Computed values

Task: estimate the r2SCAN result for Ba2LaRuO6 [P-1] ((100) plane strained biaxially by -0.5%) (remark: not the ground state).
Answer: magnetic moment 0.30 μB/atom

Task: estimate the r2SCAN result for Sr2MnO2F2 [I4/mmm] (remark: not the ground state; doubtful: the run may have ended in a false, metastable or unconverged electronic or spin state).
Answer: magnetic moment 0.45 μB/atom